Calculated properties

crystal  system  theory  remark  result
initially bare Si(100), with buckled dimers (p(2×2)), after adsorbing 0.8 HF per nm²  reaction HF(g) → HF(surface, split or whole), 1.18 nm² cell  RPBE//r2SCAN+rVV10  r2SCAN+rVV10 missed its lab check on metals  average ΔE of reaction over the coverage range from zero to the present coverage -2.53 eV
initially bare Ge(100), with buckled dimers (p(2×2)), after adsorbing 0.8 O per nm²  reaction O(g) → O(surface), 1.28 nm² cell  rev-vdW-DF2//r2SCAN+rVV10  r2SCAN+rVV10 missed its lab check on metals; a rebuilt layer, which a real surface needn't reach  average ΔE of reaction over the coverage range from zero to the present coverage -5.53 eV
pristine rutile TiO₂(110) after substitution of 2 Cl for each of 7.8 O/nm²  reaction O(surface) + Cl2(g) → 2 Cl(surface) + 1/2 O2(g), 1.15 nm^2 surface supercell  RPBE//r2SCAN+rVV10  not checked against measurements; a rebuilt layer, which a real surface needn't reach; sensitive to the slab's thickness  average ΔE of reaction over the coverage range from zero to the present coverage 0.80 eV
S-covered Ni(111) at a coverage of 1.6 S atoms/nm², starting from the clean surface  reaction S(g) → S(surface), 0.62 nm^2 surface supercell  rev-vdW-DF2//r2SCAN+rVV10  r2SCAN+rVV10 missed its lab check; its electronic state is in doubt  average ΔE of reaction over the coverage range from zero to the present coverage -5.27 eV
restructured surface of fluorine-containing amorphous HfO₂ following uptake of 5.0 HF per nm²  reaction HF(g) → HF(surface, split or whole), 1.20 nm^2 surface supercell  RPBE//r2SCAN+rVV10  not checked against measurements; a rebuilt layer, which a real surface needn't reach; one patch of a glass that a learned potential made  average ΔE of reaction over the coverage range from zero to the present coverage -0.74 eV; avg. reaction energy, initial coverage 3.3 nm⁻², final coverage as stated -0.45 eV
initially bare bixbyite In2O3(111), after replacing 6.8 O per nm² by S  reaction O(surface) + H2S(g) → S(surface) + H2O(g), 1.78 nm^2 surface supercell  r2SCAN+rVV10  not checked against measurements  average ΔE of reaction over the coverage range from zero to the present coverage -0.82 eV; avg. reaction energy, initial coverage 5.1 nm⁻², final coverage as stated -0.25 eV
4H-SiC(0001), with one H on each top Si atom, after adsorbing 24.4 O per nm²  reaction 1/2 O2(g) → O(surface), 0.98 nm^2 surface supercell  RPBE//r2SCAN+rVV10  r2SCAN+rVV10 missed its lab check on metals; a rebuilt layer, which a real surface needn't reach; on the hexagonally stacked one of this polytype's two terraces  average ΔE of reaction over the coverage range from zero to the present coverage -3.22 eV; avg. reaction energy, initial coverage 12.2 nm⁻², final coverage as stated -2.65 eV
I-covered Cu(100) at a coverage of 11.8 I atoms/nm², starting from the clean surface  reaction I(g) → I(surface), 1.01 nm^2 surface supercell  rev-vdW-DF2//r2SCAN+rVV10  r2SCAN+rVV10 missed its lab check; a rebuilt layer, which a real surface needn't reach  average ΔE of reaction over the coverage range from zero to the present coverage -2.18 eV
F-covered Al(111) at a coverage of 7.3 F atoms/nm², starting from the clean surface  reaction HF(g) → F(surface) + 1/2 H2(g), 0.83 nm^2 surface supercell  r2SCAN+rVV10  this method missed its lab check; a rebuilt layer, which a real surface needn't reach  average ΔE of reaction over the coverage range from zero to the present coverage -1.77 eV
O-covered Rh(100) at a coverage of 27.9 O atoms/nm², starting from the clean surface  reaction O(g) → O(surface), 1.15 nm^2 surface supercell  rev-vdW-DF2//r2SCAN+rVV10  r2SCAN+rVV10 missed its lab check; a rebuilt layer, which a real surface needn't reach  average ΔE of reaction over the coverage range from zero to the present coverage -4.51 eV
Cl-covered Pt(110) at a coverage of 2.3 Cl atoms/nm², starting from the clean surface  reaction Cl(g) → Cl(surface), 0.87 nm^2 surface supercell  RPBE//r2SCAN+rVV10  r2SCAN+rVV10 missed its lab check; its electronic state is in doubt; r2SCAN+rVV10's magnetism here may be an artefact  average ΔE of reaction over the coverage range from zero to the present coverage -2.88 eV
F-adsorbed monolayer MoS₂ at a coverage of 2.9 F nm⁻²  reaction 1/2 F2(g) → F(surface), 1.40 nm^2 surface supercell  rev-vdW-DF2//r2SCAN+rVV10  not checked against measurements; a rebuilt layer, which a real surface needn't reach; its electronic state is in doubt  average ΔE of reaction over the coverage range from zero to the present coverage -1.27 eV; avg. reaction energy, initial coverage 1.4 nm⁻², final coverage as stated -1.67 eV
Si₀.₅Ge₀.₅(100)-(2×1), one H on each dimer atom, with 4.9 H nm⁻² subsequently substituted by I  reaction H(surface) + HI(g) → I(surface) + H2(g), 1.23 nm^2 surface supercell  RPBE//r2SCAN+rVV10  r2SCAN+rVV10 missed its lab check on metals; one random arrangement of the alloy  average ΔE of reaction over the coverage range from zero to the present coverage -0.61 eV; avg. reaction energy, initial coverage 3.3 nm⁻², final coverage as stated -0.36 eV
H-covered W(110) at a coverage of 7.1 H atoms/nm², starting from the clean surface  reaction H(g) → H(surface), 0.85 nm^2 surface supercell  RPBE//r2SCAN+rVV10  r2SCAN+rVV10 missed its lab check  average ΔE of reaction over the coverage range from zero to the present coverage -2.89 eV
α-cristobalite SiO2(101) with 4.9 single silanols per nm², after adsorbing 0.6 HF per nm²  reaction HF(g) → HF(surface, split or whole), 1.63 nm² cell  RPA@PBEsol//r2SCAN+rVV10  not checked against measurements  average ΔE of reaction over the coverage range from zero to the present coverage -0.92 eV
clean C(100)-(2×1) surface of diamond, with symmetric dimers, after uptake of 19.8 F atoms/nm²  reaction 1/2 F2(g) → F(surface), 1.01 nm^2 surface supercell  rev-vdW-DF2//r2SCAN+rVV10  r2SCAN+rVV10 missed its lab check on metals; a rebuilt layer, which a real surface needn't reach; r2SCAN+rVV10's magnetism here may be an artefact; this coverage is unstable against its neighbours, or a lower structure was missed  average ΔE of reaction over the coverage range from zero to the present coverage -2.94 eV; avg. reaction energy, initial coverage 15.8 nm⁻², final coverage as stated -0.40 eV
rearranged form of bare β-Ga2O3(010), after replacing 5.1 O per nm² by S  reaction O(surface) + H2S(g) → S(surface) + H2O(g), 1.37 nm^2 surface supercell  RPBE//r2SCAN+rVV10  not checked against measurements  average ΔE of reaction over the coverage range from zero to the present coverage -0.89 eV; avg. reaction energy, initial coverage 2.9 nm⁻², final coverage as stated -0.52 eV
initially clean α-Al₂O₃(0001) slab in which 0.7 oxygen atoms per nm² have each been exchanged for 2 F  reaction O(surface) + 2 HF(g) → 2 F(surface) + H2O(g), 1.37 nm^2 surface supercell  rev-vdW-DF2//r2SCAN+rVV10  not checked against measurements  average ΔE of reaction over the coverage range from zero to the present coverage -2.47 eV
β-Si₃N₄(0001) surface bearing 6.0 NH₂ and 6.0 NH per nm², with 1.3 HF per nm² adsorbed  reaction HF(g) → HF(surface, split or whole), 1.50 nm^2 surface supercell  RPBE//r2SCAN+rVV10  not checked against measurements  average ΔE of reaction over the coverage range from zero to the present coverage -0.86 eV; avg. reaction energy, initial coverage 0.7 nm⁻², final coverage as stated -1.08 eV
initially bare Ru(0001), after adsorbing 15.9 S per nm²  reaction S(g) → S(surface), 0.76 nm² cell  RPBE//r2SCAN+rVV10  r2SCAN+rVV10 missed its lab check; a rebuilt layer, which a real surface needn't reach  average ΔE of reaction over the coverage range from zero to the present coverage -3.74 eV
AlN(10-10), with one F on each top Al and one H on each top N, after adsorbing 4.3 HF per nm²  reaction HF(g) → HF(surface, split or whole), 0.93 nm^2 surface supercell  HSE06//r2SCAN+rVV10  not checked against measurements; a rebuilt layer, which a real surface needn't reach  average ΔE of reaction over the coverage range from zero to the present coverage -0.94 eV; avg. reaction energy, initial coverage 2.2 nm⁻², final coverage as stated -1.03 eV
pristine InP(110) after adsorption of 0.7 HBr/nm²  reaction HBr(g) → HBr(surface, split or whole), 1.47 nm^2 surface supercell  RPBE//r2SCAN+rVV10  r2SCAN+rVV10 missed its lab check on metals  average ΔE of reaction over the coverage range from zero to the present coverage -1.16 eV
initially bare bixbyite Y2O3(111), after replacing 0.5 O per nm² by 2 Cl each  reaction O(surface) + 2 HCl(g) → 2 Cl(surface) + H2O(g), 1.94 nm² cell  rev-vdW-DF2//r2SCAN+rVV10  not checked against measurements  average ΔE of reaction over the coverage range from zero to the present coverage -3.55 eV
fluorinated wurtzite ZnO(0001), with 5.6 bridging F per nm², after replacing 0.9 O per nm² by 2 F each  reaction O(surface) + F2(g) → 2 F(surface) + 1/2 O2(g), 1.08 nm² cell  HSE06//r2SCAN+rVV10  not checked against measurements; a rebuilt layer, which a real surface needn't reach; the polar slab has an unscreened field  average ΔE of reaction over the coverage range from zero to the present coverage -4.90 eV
I-covered Ag(111) at a coverage of 4.6 I atoms/nm², starting from the clean surface  reaction HI(g) → I(surface) + 1/2 H2(g), 0.86 nm^2 surface supercell  rev-vdW-DF2//r2SCAN+rVV10  r2SCAN+rVV10 missed its lab check  average ΔE of reaction over the coverage range from zero to the present coverage -1.55 eV
initially bare cubic TaN(100), after replacing 2.6 N per nm² by O  reaction N(surface) + 1/2 O2(g) → O(surface) + 1/2 N2(g), 0.77 nm² cell  r2SCAN+rVV10  not checked against measurements; a rebuilt layer, which a real surface needn't reach; r2SCAN+rVV10's magnetism here may be an artefact; the starting surface has a lower form  average ΔE of reaction over the coverage range from zero to the present coverage -2.77 eV
Br-covered Au(100) at a coverage of 0.7 Br atoms/nm², starting from the clean surface  reaction Br(g) → Br(surface), 1.34 nm^2 surface supercell  RPBE//r2SCAN+rVV10  r2SCAN+rVV10 missed its lab check  average ΔE of reaction over the coverage range from zero to the present coverage -1.93 eV
Cl-covered Pd(110) at a coverage of 7.0 Cl atoms/nm², starting from the clean surface  reaction 1/2 Cl2(g) → Cl(surface), 0.86 nm^2 surface supercell  r2SCAN+rVV10  this method missed its lab check; its electronic state is in doubt; r2SCAN+rVV10's magnetism here may be an artefact  average ΔE of reaction over the coverage range from zero to the present coverage -2.00 eV; avg. reaction energy, initial coverage 4.7 nm⁻², final coverage as stated -1.73 eV
clean monoclinic ZrO₂(1̄11) surface after O-to-S exchange at 0.8 sites per nm²  reaction O(surface) + 1/2 S2(g) → S(surface) + 1/2 O2(g), 1.33 nm^2 surface supercell  rev-vdW-DF2//r2SCAN+rVV10  not checked against measurements  average ΔE of reaction over the coverage range from zero to the present coverage 1.30 eV
initially bare TiN(100), after adsorbing 22.4 F per nm²  reaction 1/2 F2(g) → F(surface), 0.71 nm² cell  RPBE//r2SCAN+rVV10  not checked against measurements; a rebuilt layer, which a real surface needn't reach; the slab may be too thin  average ΔE of reaction over the coverage range from zero to the present coverage -3.53 eV; avg. reaction energy, initial coverage 16.8 nm⁻², final coverage as stated -3.39 eV
RuAl(110) surface carrying 12.0 adsorbed hydrogen atoms per nm², with no adsorbates beforehand  reaction H(g) → H(surface), 1.00 nm^2 surface supercell  rev-vdW-DF2//r2SCAN+rVV10  r2SCAN+rVV10 missed its lab check; r2SCAN+rVV10's magnetism here may be an artefact  average ΔE of reaction over the coverage range from zero to the present coverage -3.02 eV
originally bare a-InGaZnO₄ slab with 0.9 S atoms/nm² substituted on O sites  reaction O(surface) + H2S(g) → S(surface) + H2O(g), 1.16 nm^2 surface supercell  HSE06//r2SCAN+rVV10  not checked against measurements; one patch of a glass that a learned potential made  average ΔE of reaction over the coverage range from zero to the present coverage -1.49 eV